Simulation summary

With B3LYP-D4/C-PCM, we obtain for neutral Si–O bond hydrolysis in Si(OH)3–OSi(OSiH3)3 (SiO2 cluster model) in water (associative pathway in pure water, 3 extra explicit H2O) (remark: this method missed its lab check) a Gibbs free energy increase at 25 °C between the two points that define the ωB97M-V barrier of 80.8 kJ mol⁻¹.
Calculations on Si–C bond scission in Si(OH)3-CH3, a molecular model of low-k organosilicate glass, via acidic hydrolysis with H3O⁺ in water (1 further explicit water, etchant at 1 mol/L, dissociative path) with B3LYP-D4/C-PCM (remark: this method missed its lab check; with so few waters the barrier may be far off) yield a Gibbs free energy increase at 25 °C between the two points that define the ωB97M-V barrier of 158.9 kJ mol⁻¹.